Computed values

We ran PET-OMat-S (machine-learned potential) on ScCu2Ga3 (P6/mmm) and found that its isotropic shear modulus μ (Hill approximation) is 50.26 GPa, its E_Hill is 127.7 GPa, its elastic constant C11 is 145.0 GPa, its elastic constant C12 is 53.82 GPa, its elastic constant C13 is 59.21 GPa and its elastic constant C33 is 212.2 GPa.
When Mo5 Pt1 (Cmmm) is calculated with PET-OMat-S (machine-learned potential), the isotropic shear modulus μ (Hill approximation) is 67.61 GPa, the E_Hill is 186.0 GPa, the Poisson's ratio (Hill) is 0.375, the longitudinal sound speed in the polycrystalline material is 5.345 km/s, the v_t (polycrystal) is 2.388 km/s and the elastic Debye temperature θ_D is 320.0 K.
We ran PET-OMAD-S (machine-learned potential) on Sc4AgAl3 (Pmmm) and found that its isotropic shear modulus μ (Hill approximation) is 32.91 GPa, its E_Hill is 86.30 GPa, its Poisson's ratio (Hill) is 0.311, its longitudinal sound speed in the polycrystalline material is 5.455 km/s, its v_t (polycrystal) is 2.857 km/s and its elastic Debye temperature θ_D is 356.7 K.
When O6 Sn1 Ti2 (P-31m) is calculated with MACE-MPA-0 (machine-learned potential), the isotropic shear modulus μ (Hill approximation) is 99.74 GPa, the E_Hill is 255.8 GPa, the elastic constant C11 is 358.0 GPa, the elastic constant C12 is 149.4 GPa, the elastic constant C13 is 131.8 GPa and the elastic constant C33 is 252.3 GPa.